compound & symmetry & case & theory & result \\
\hline
BeZn3Te4 & I-42m & - & r²SCAN & wavenumber of the lowest-lying optical phonon at the Brillouin zone centre (negative if imaginary) 63.95 1/cm; lattice thermal conductivity at room temperature, averaged over x, y and z 14.81 W m⁻¹ K⁻¹; phonon thermal conductivity perpendicular to the c-axis at room temperature 15.23 W m⁻¹ K⁻¹; c-axis component of the lattice thermal conductivity tensor at room temperature 13.97 W m⁻¹ K⁻¹; average κ$_{L}$ at room temperature (isotopically pure) 15.51 W m⁻¹ K⁻¹ \\
Zn$_{5}$Se$_{3}$STe & Cm, monoclinic & (001) in-plane biaxial strain of +2% & vdW-DF3-opt1 & calculated VBM–CBM gap 0.9 eV \\
Al$_{2}$PtV & P4/mmm, tetragonal & - & DFT-LDA & formation energy per atom -0.6 eV/atom \\
RhZnInO$_{4}$ & Imma, orthorhombic & - & MACE-MPA-0 (machine-learned potential) & formation energy per atom -1.3 eV/atom \\